DFT results

transition state for cleaving the Ge-Si bond of the GeH2(SiH3)-SiH3 cluster model of SiGe with water in aqueous solution, no further explicit waters, etchant at 1 mol/L, direct path with no adduct; at this point: Ge-O forms, Ge-Si breaks and H transfer
functional: ωB97M-V/SMD//B3LYP-D4
Wiberg bond order between the central Ge and the leaving Si: 0.36
IAO charge on the central Ge atom: 0.50 e
IAO partial charge of the leaving silicon atom: -0.12 e
WBI of the forming Ge–O bond: 0.42

transition state 2 for oxidative attack of aqueous H2O2 on the Ge-Si bond of the SiGe model cluster GeH2(SiH3)-SiH3, 4 further explicit waters, etchant at 1 mol/L, multistep oxidation; at this point: Ge-O forms, Ge-Si breaks, O-O breaks and H transfer
functional: ωB97M-V/SMD//B3LYP-D4
Wiberg bond order between the central Ge and the leaving Si: 0.64
IAO charge on the central Ge atom: -0.09 e
IAO partial charge of the leaving silicon atom: 0.74 e
WBI of the forming Ge–O bond: 0.11

the first transition state in the aqueous cleavage of the Ge-Si bond of Ge(OH)-Si at a corner of a ten-atom cage cut from silicon and capped with H, as on a (111) face, with Si elsewhere (a cluster model of SiGe) by OH⁻, 3 further explicit waters, etchant at 1 mol/L, associative path; at this point: Ge-O forms
functional: ωB97M-V/SMD//B3LYP-D4
Wiberg bond order between the central Ge and the leaving Si: 0.86
IAO charge on the central Ge atom: 0.45 e
IAO partial charge of the leaving silicon atom: 0.12 e
WBI of the forming Ge–O bond: 0.19